First-principles data

When the product complex of the gas-phase ligand exchange TaH2Br3 + AlH3 → TaH3Br2 + AlH2Br (singlet) is calculated with ωB97X-D3(BJ), the Ta–Br distance (bond broken in the reaction) is 4.38 Å, the Mayer bond order of the Ta–Br bond broken in the reaction is 0.02, the Al–H distance (bond broken in the reaction) is 1.70 Å, the Mayer bond order of the Al–H bond broken in the reaction is 0.43, the Ta–H separation for the bond created by the reaction is 1.88 Å and the MBO(Ta–H) for the bond formed during the reaction is 0.50.
When P_{S} in zinc-blende ZnS (net spin moment: 0 μB for charge +3, 1 μB for charge +2) is calculated with DD-r2SCAN (remark: it has rearranged away from the named sites; one charge is never the lowest (negative U); one vibration describes it poorly; from an extrapolated curve; such values missed their lab check), the Huang–Rhys factor on the q = +3 potential energy surface, starting from the q = +2 structure is 36.